Compound & Space group & Case & Method & Remark & Result \\
\hline
CH₂CCCCH₂ on a ScSi(010) surface terminated by both Sc and Si atoms (indexed with c < a < b) & - & - & rev-vdW-DF2 & this method missed its lab check on binding energies & harmonic free energy of adsorption at 10 Pa (200 °C) -2.04 eV; harmonic free energy of adsorption at 10 Pa (300 °C) -1.76 eV; harmonic free energy of adsorption at 10 Pa (400 °C) -1.48 eV \\
disilicon dinitride oxide & Cmc2₁, No. 36 & silicon–oxygen divacancy, charge -1, spin 1/2, about C1 symmetry, nucleus: Si with 1 O at 1.64 Å and 3 N at 1.69 to 1.76 Å, 1.69 Å from the atom with the most spin & r2SCAN on HSE06 geometries & - & net spin on the atom (in its Voronoi cell) 0.003 electrons \\
initially bare Mo(110), after adsorbing 1.2 N per nm² & - & reaction N(g) → N(surface), 0.84 nm² cell & r2SCAN+rVV10 & this method missed its lab check & mean reaction energy (from zero up to this coverage) -6.67 eV \\
Al–F bond cleavage (Al(CH₃CH(CH₂)CH₃)2F* → Al(CH₃CH(CH₂)CH₃)2* + F*) on the Al/Ni termination of NiAl(110) & - & - & RPBE//rev-vdW-DF2 & this method puts whole depositions too far uphill & reaction energy (each species adsorbed separately) 0.46 eV \\
AlCl₃ adsorbed on an amorphous SiO₂ surface with 2.1 –OTMS and 2.1 OH per nm² & - & intact molecule, surface coverage 0.69 nm^-2 & RPBE-D3//r2SCAN+rVV10 & not checked against measurements; distant slab atoms move, so it may depend on the cell's size; one small patch, and a learned potential made the glass; counts from the monomer, though the vapour can be largely dimers; the surface is metastable, as it has a lower form & adsorption energy (negative if bound) -1.29 eV \\
the reaction CHCHCO* → CCHCO* + H* on Rh(111) & - & - & RPBE//rev-vdW-DF2 & - & activation barrier from the adsorbed reactant 0.57 eV \\
OSG network (SiCOH) of composition Si₃₂C₁₆O₄₈H₃₂ whose bridging units are 25% CH₂ & - & one Ar atom, at the migration bottleneck of one glass model, centred 1.65 Å from the nearest atom before gas insertion, tightest contact 2.33 Å from guest Ar to host H & transition-state theory on r2SCAN+rVV10 & not checked against measurements; the glass is a bond-switching model; may hold only below about 10^5 Pa; uncertain by an order of magnitude or more; a real film may be far more permeable & log10 of the permeability in mol/(m s Pa) (that cell's, dilute gas, 25 °C) -19.4 \\
wurtzite aluminium nitride & P6₃mc, No. 186 & defect pair of the nitrogen vacancy and substitutional oxygen on the nitrogen site, charge -1, spin 1/2, about Cs symmetry, nucleus: Al with 2 N at 2.01 to 2.02 Å and 1 Al at 2.61 Å, with the most spin & hybrid DFT (HSE06) & - & quadrupole coupling eQVzz/h of ²⁷Al -5.87 MHz; field-gradient asymmetry η 0.71; net spin on the atom (in its Voronoi cell) 0.225 electrons; net s spin on the atom (in its PAW sphere) 0.001 electrons; net p spin on the atom (in its PAW sphere) 0.043 electrons; net d spin on the atom (in its PAW sphere) 0.025 electrons \\
gaseous PtOBr & - & name: bromooxoplatinum & ωB97X-D3(BJ) & a ground state's spin is unsure & Hirshfeld charge on the Pt atom 0.35 e; Hirshfeld charge on the O atom -0.21 e; Hirshfeld charge on the Br atom -0.14 e; Hirshfeld spin population on the Pt atom 0.34; Hirshfeld spin population on the O atom 0.68; Hirshfeld spin population on the Br atom -0.01 \\
aqueous half-reaction [Ru(NH3)3(H2O)3]³⁺ + e⁻ ⇌ [Ru(NH3)3(H2O)3]²⁺ & - & - & ωB97M-V/SMD//B3LYP-D4 with 12 explicit outer waters & the method's mean absolute error on like measurements is 0.19 V & standard reduction potential vs SHE 0.28 V \\
HfCp2Me2 adsorbed on bare RuO2(110) & - & coverage 0.85 per nm², reacted: split into HfC10H10 (on O and Ru) and C2H6 (unbound), 3 Hf-C bonds opened and 1 C-C bond formed & r2SCAN+rVV10 & this method missed its lab check; the slab's magnetism is unchecked; the slab's magnetism is probably much exaggerated; other products may be lower & reactive adsorption energy from the gas (negative if exothermic) -5.58 eV \\
surface reaction CH₂C(CH)CH₂* + O* ⟶ CH₂C(C)CH₂* + OH* on the Ru(101̄5) slab & - & - & harmonic transition-state theory on optB88-vdW//rev-vdW-DF2 & the same calculation in rev-vdW-DF2 missed its lab check on barriers & log10 of the forward rate constant in s⁻¹ (200 °C, per site at unit coverages) -3.0; log10 of the forward rate constant in s⁻¹ (300 °C, per site at unit coverages) -0.1; log10 of the forward rate constant in s⁻¹ (400 °C, per site at unit coverages) 1.9; log10 of the backward rate constant in s⁻¹ (300 °C, per site at unit coverages) -3.6 \\